DFT results

When [VO(C6H6O7)(OH)(H2O)] in water (octahedral, singlet, ligand bound by 1 alcohol O and 2 carboxyl O, protonated at carboxyl O ×2; ligand, in any protonation state: citrate) is calculated with B3LYP-D4/C-PCM with 12 explicit outer waters, the average vanadium–alcohol O bond length is 1.836 Å, the average bond distance between V and the carboxyl O of the ligand is 2.236 Å, the average V–O(oxo) bond length is 1.583 Å, the mean vanadium–oxygen distance for coordinated OH⁻ is 1.785 Å, the V–water bond distance (avg.) is 1.988 Å and the no. of H-bonds donated to outer H₂O is 5.